Q: What does r2SCAN give for AsGaPSb (R3m)?
A: The density of states within about 0.2 eV of the Fermi energy is 0.071 states/eV per atom.

Q: What does HISS give for Mo2P3 (P-6m2) (+2.25% biaxial strain in the (0001) plane)?
A: The density of states within about 0.2 eV of the Fermi energy is 0.125 states/eV per atom, the strain energy is 15.51 meV atom⁻¹ and the average in-plane stress (tensile positive) is 7.134 GPa.

Task: estimate the PBEsol+SOC result for Al₂Fe₇ (P-3m1).
Answer: density of states within about 0.2 eV of the Fermi energy 0.799 states/eV per atom, maximum site-projected spin moment 2.381 Bohr magnetons and largest orbital moment magnitude on any atom 0.073 Bohr magnetons

Task: estimate the r2SCAN result for BCa₂Co₂Si (Immm) (-1% isotropic strain within the (100) plane).
Answer: density of states within about 0.2 eV of the Fermi energy 0.466 states/eV per atom, strain energy 1.513 meV atom⁻¹ and average in-plane stress (tensile positive) -1.506 GPa

Task: estimate the HSE06 result for Al₂Mo (Cmmm) (with the lattice vectors of TaAl₂).
Answer: density of states within about 0.2 eV of the Fermi energy 0.573 states/eV per atom

Task: estimate the HSE06 result for AgAu₄In (C2/m).
Answer: density of states within about 0.2 eV of the Fermi energy 0.267 states/eV per atom, GH 22.70 GPa, modulus of elasticity (Hill average) 64.07 GPa, VRH Poisson's ratio 0.411, aggregate compressional wave velocity VP 3.127 km s⁻¹ and vt (polycrystal) 1.214 km s⁻¹

Q: What does PBEsol give for C₅TiW₄ (Amm2)?
A: The density of states within about 0.2 eV of the Fermi energy is 0.546 states/eV per atom, the GH is 228.3 GPa, the modulus of elasticity (Hill average) is 565.3 GPa, the VRH Poisson's ratio is 0.238, the aggregate compressional wave velocity VP is 6.993 km s⁻¹ and the vt (polycrystal) is 4.100 km s⁻¹.

Task: estimate the WC result for MgY3N (Pm-3m) (remark: doubtful: the average over energy may be far from the value at the Fermi level itself, and can even change the other way).
Answer: density of states within about 0.2 eV of the Fermi energy 1.048 states/eV per atom

Task: estimate the r2SCAN result for Al₅CoY (P4/mmm) (+1% [100] uniaxial strain).
Answer: density of states within about 0.2 eV of the Fermi energy 0.257 states/eV per atom, strain energy 1.017 meV atom⁻¹ and uniaxial stress σ (positive in tension) 1.956 GPa

Q: What does HSE06 give for Ca₂CdIn (P4/mmm)?
A: The density of states within about 0.2 eV of the Fermi energy is 0.435 states/eV per atom and the ⟨vF⟩ is 6.364 10⁵ m/s.

Task: estimate the LDA result for HfZn₅ (Cmmm).
Answer: density of states within about 0.2 eV of the Fermi energy 0.350 states/eV per atom

Q: What does PBEsol give for AgTa₂W₂ (I4/mmm) (with the lattice vectors of Ta₂W₂Ru)?
A: The density of states within about 0.2 eV of the Fermi energy is 0.777 states/eV per atom, the directionally averaged bare plasma frequency is 4.252 eV, the intraband plasma energy for polarisation parallel to the basal plane is 4.669 eV, the Drude plasma energy ħω_p along the c axis is 3.260 eV, the ρ × λ (directional average) is 10.89 10⁻¹⁶ Ω m² and the in-plane ρ0 × λ (⊥ c) is 9.126 10⁻¹⁶ Ω m².

Task: estimate the LDA result for Ge₄TiW (F222).
Answer: density of states within about 0.2 eV of the Fermi energy 0.476 states/eV per atom

Q: What does optB86b-vdW give for In3Zn2Sn (P4/mmm) (on the lattice of Mg3Zn2Sn)?
A: The density of states within about 0.2 eV of the Fermi energy is 0.402 states/eV per atom.

Q: What does SCAN give for Ru3Al2Sn (P-3m1) (on the lattice of Fe3Al2Sn)?
A: The density of states within about 0.2 eV of the Fermi energy is 0.561 states/eV per atom.

Q: What does BLYP give for BHf₅N₄ (I4/m) (under 1.5 GPa pressure)?
A: The density of states within about 0.2 eV of the Fermi energy is 0.267 states/eV per atom.

Task: estimate the r2SCAN+SOC result for AuGa₂InLa (Imm2).
Answer: density of states within about 0.2 eV of the Fermi energy 0.264 states/eV per atom

Task: estimate the TPSS result for MgSc₄Zr (P4/mmm).
Answer: density of states within about 0.2 eV of the Fermi energy 1.516 states/eV per atom

Task: estimate the HSEsol result for BaHg₃La₂ (P4/mmm) (with the lattice vectors of CaLa₂Hg₃).
Answer: density of states within about 0.2 eV of the Fermi energy 0.744 states/eV per atom

Task: estimate the HSEsol result for Al₂Co₃Ge (P4/mmm).
Answer: density of states within about 0.2 eV of the Fermi energy 0.249 states/eV per atom, spin polarization near the Fermi level 19.64 %, GH 98.66 GPa, modulus of elasticity (Hill average) 250.3 GPa, elastic stiffness constant C11 299.8 GPa and elastic stiffness constant C12 121.5 GPa

Q: What does PBEsol give for BaGe₂Mg₄Si (P4/mmm)?
A: The density of states within about 0.2 eV of the Fermi energy is 0.202 states/eV per atom, the GH is 40.45 GPa, the modulus of elasticity (Hill average) is 96.18 GPa, the elastic stiffness constant C11 is 104.6 GPa, the elastic stiffness constant C12 is 23.98 GPa and the elastic stiffness constant C13 is 28.25 GPa.

Task: estimate the rSCAN result for Al₄Ru (P-6m2) (with the lattice vectors of AgAl₄).
Answer: density of states within about 0.2 eV of the Fermi energy 0.473 states/eV per atom

Q: What does LDA give for AsNbSb₂Ta₂ (Amm2)?
A: The density of states within about 0.2 eV of the Fermi energy is 0.202 states/eV per atom.

Task: estimate the PBEsol result for CdIn₄La (P4/mmm).
Answer: density of states within about 0.2 eV of the Fermi energy 0.558 states/eV per atom